Calculated properties

## rh-indium oxide, (0001) facet, 4.9 Å thick film
r²SCAN results
E_vac − E_VBM: 5.68 eV
lab value: In2O3 (Ia-3): ionisation energy = 8.15 eV

## GaNbO4 in C2/m, (001) surface, 18.9 Å film
HSE06@PBE results
E_vac − E_VBM: 8.10 eV

## tetragonal zinc diphosphide, (001) facet, 13.8 Å thick film
HSE06@PBE results
E_vac − E_VBM: 5.50 eV

## tetragonal BeZnO2 in I-42d, (110) facet, 4.6 Å thick film
PBE results
E_vac − E_VBM: 6.24 eV

## trigonal TiSiC2 in P3m1, (11-20) facet, 4.8 Å thick film
HSE06 results
E_vac − E_VBM: 4.44 eV

## WMoSTe3 in Pmc21, sheet, 2 layers
rev-vdW-DF2 results
remark: doubtful
E_vac − E_VBM: 4.46 eV

## CuFeOSe in P3m1, (11-20) surface, 5.2 Å film
PBE results
remark: not the ground state
E_vac − E_VBM: 5.16 eV

## BiI3, sheet
HSE06 results
E_vac − E_VBM: 7.04 eV

## trigonal Cd2SSe in P3m1, (11-20) facet, 8.6 Å thick film
PBE+D3(BJ) results
E_vac − E_VBM: 5.97 eV

## orthorhombic lead selenide in Cmcm, isolated sheet, 1 ML
HSE06@PBE results
E_vac − E_VBM: 4.84 eV

## trigonal CuGaSSe in P3m1, (11-20) facet, 5.8 Å thick film
PBEsol results
E_vac − E_VBM: 5.25 eV

## cubic NaTlGeF6 in F-43m, (110) facet, 8.8 Å thick film
LDA results
E_vac − E_VBM: 7.93 eV

## LiInO2 in I41/amd, (100) surface, 10.8 Å film
PBE+rVV10L results
E_vac − E_VBM: 5.50 eV

## rocksalt sodium bromide, (001) facet, 14.8 Å thick film
r²SCAN results
E_vac − E_VBM: 6.66 eV

## rhombohedral Zn5Se2Te3 in R3m, (11-20) facet, 8.5 Å thick film
WC results
E_vac − E_VBM: 5.41 eV

## monoclinic GeSi2C2Sn in Cm, (010) facet, 6.9 Å thick film
PBE results
E_vac − E_VBM: 4.65 eV

## SnGeO4 in P-421m, (100) surface, 9.3 Å film
HSE06 results
E_vac − E_VBM: 9.27 eV

## MgZnTe2 in P3m1, (11-20) surface, 11.0 Å film
PBEsol results
E_vac − E_VBM: 5.53 eV

## CdI2-type magnesium bromide in P-3m1, isolated sheet, 2-layer
r2SCAN+D3(BJ) results
E_vac − E_VBM: 7.71 eV

## SiO2 in P21, (100) surface, 13.1 Å film
PBE results
E_vac − E_VBM: 6.49 eV
lab value: SiO2 (amorphous): ionisation energy = 9.4 eV

## TiO2 in Pnma, (010) surface, 7.5 Å film
HSE06 results
E_vac − E_VBM: 8.78 eV
lab value: TiO2 (phase not stated): ionisation energy = 7.3 eV

## monoclinic Sn2Ge3Se2Te3 in Cm, (010) facet, 4.2 Å thick film
PBEsol results
E_vac − E_VBM: 4.43 eV

## orthorhombic silver thiophosphate in Pmn21, (100) facet, 7.5 Å thick film
PBE results
E_vac − E_VBM: 5.73 eV

## monoclinic lutetium tantalate in Pc, (010) facet, 15.1 Å thick film
HSE06 results
E_vac − E_VBM: 8.43 eV

## monoclinic In5GaTe3Se3 in Cm, isolated sheet, 1 ML
PBEsol+D3 results
E_vac − E_VBM: 5.62 eV

## rhombohedral In2PAs in R3m, (11-20) facet, 8.5 Å thick film
PBEsol results
E_vac − E_VBM: 5.07 eV

## Si2Ge2H, isolated sheet
LDA results
E_vac − E_VBM: 3.97 eV

## rhombohedral SnGeSTe in R3m, (11-20) facet, 8.3 Å thick film
LDA results
E_vac − E_VBM: 4.90 eV

## rhombohedral BiSbTe3 in R3m, isolated sheet, 1 ML
PBE+D3(BJ) results
remark: doubtful
E_vac − E_VBM: 5.09 eV

## trigonal InGaS2 in P-3m1, isolated sheet, 2-layer
PBE0@PBE results
E_vac − E_VBM: 6.80 eV

## alpha-CsCl in Pm-3m, (110) surface, 11.5 Å film
TPSS results
E_vac − E_VBM: 5.47 eV
lab value: CsCl (Pm-3m): ionisation energy = 7.71 eV (photoelectric threshold)

## tetragonal thorium oxysulfide in P4/nmm, (100) facet, 3.9 Å thick film
PBEsol results
E_vac − E_VBM: 6.50 eV